Computed values

[r2SCAN] V6PtGe in Pm-3: V 3d electron count per atom (filled states) = 4.0, occupied V 3d band center relative to the Fermi level = -1.77 eV, Pt 5d electron count per atom (filled states) = 8.7, occupied Pt 5d band center relative to the Fermi level = -4.91 eV, Ge 4s electron count per atom (filled states) = 1.4, occupied Ge 4s band center relative to the Fermi level = -9.86 eV
[r2SCAN] Y3Rh9Sn3Ge2 in P-62m: Y 4d electron count per atom (filled states) = 2.0, occupied Y 4d band center relative to the Fermi level = -2.89 eV, Rh 4d electron count per atom (filled states) = 8.4, occupied Rh 4d band center relative to the Fermi level = -2.66 eV, Sn 5s electron count per atom (filled states) = 1.3, occupied Sn 5s band center relative to the Fermi level = -8.49 eV
[r²SCAN+rVV10] RbS2 in I-42d: Rb 4p electron count per atom (filled states) = 6.0, normalized first moment of the occupied Rb 4p projected density of states about the VBM = -10.45 eV, S 3p electron count per atom (filled states) = 4.5, normalized first moment of the occupied S 3p projected density of states about the VBM = -2.72 eV
[r2SCAN] Sr8PtAu2N in P2/m: Pt 5d electron count per atom (filled states) = 9.6, occupied Pt 5d band center relative to the Fermi level = -2.97 eV, Au 5d electron count per atom (filled states) = 9.9, occupied Au 5d band center relative to the Fermi level = -4.75 eV, N 2p electron count per atom (filled states) = 4.9, occupied N 2p band center relative to the Fermi level = -2.09 eV
[r²SCAN+rVV10] KAgHg2Cl6 in C2/c: Cl 3p electron count per atom (filled states) = 5.6, normalized first moment of the occupied Cl 3p projected density of states about the VBM = -2.55 eV
[r2SCAN] TiIrBi in F-43m: Ti 3d electron count per atom (filled states) = 2.8, normalized first moment of the occupied Ti 3d projected density of states about the VBM = -1.69 eV, Ir 5d electron count per atom (filled states) = 8.2, normalized first moment of the occupied Ir 5d projected density of states about the VBM = -2.86 eV, Bi 6s electron count per atom (filled states) = 1.7, normalized first moment of the occupied Bi 6s projected density of states about the VBM = -11.67 eV
[r²SCAN+U+rVV10] Tl2CrCl5 in P4/mmm: Tl 6s electron count per atom (filled states) = 2.0, normalized first moment of the occupied Tl 6s projected density of states about the VBM = -2.84 eV, Tl 6p electron count per atom (filled states) = 0.7, Cr 3d electron count per atom (filled states) = 4.5, normalized first moment of the occupied Cr 3d projected density of states about the VBM = -2.40 eV, Cl 3p electron count per atom (filled states) = 5.4
[r2SCAN] Mg3Ag2In3 in R32: Ag 4d electron count per atom (filled states) = 9.8, occupied Ag 4d band center relative to the Fermi level = -5.43 eV, In 5s electron count per atom (filled states) = 1.5, occupied In 5s band center relative to the Fermi level = -5.66 eV, In 5p electron count per atom (filled states) = 2.9, occupied In 5p band center relative to the Fermi level = -3.06 eV
[r²SCAN+rVV10] TlYGeCl6 in P312: Ge 4p electron count per atom (filled states) = 1.5, Cl 3p electron count per atom (filled states) = 5.4, normalized first moment of the occupied Cl 3p projected density of states about the VBM = -2.49 eV
[r²SCAN+rVV10] C26H28CoN4O12 in P-1: C 2p electron count per atom (filled states) = 2.5, normalized first moment of the occupied C 2p projected density of states about the VBM = -6.22 eV, O 2p electron count per atom (filled states) = 4.6, normalized first moment of the occupied O 2p projected density of states about the VBM = -5.19 eV
[r2SCAN] Sc4Ru3Sn in R-3m: Sn 5p electron count per atom (filled states) = 3.2, occupied Sn 5p band center relative to the Fermi level = -2.93 eV
[r2SCAN] SrLaPd4Sn2 in P-6m2: La 5d electron count per atom (filled states) = 1.9, occupied La 5d band center relative to the Fermi level = -2.61 eV, La 4f electron count per atom (filled states) = 0.2, occupied La 4f band center relative to the Fermi level = -2.17 eV, Pd 4d electron count per atom (filled states) = 9.4, occupied Pd 4d band center relative to the Fermi level = -3.12 eV